DFT results

According to PBEsol, Ba3BSbO3 [P63/mmc] (remark: without LO-TO splitting) has a highest optical phonon frequency at Γ of 1176 cm^-1.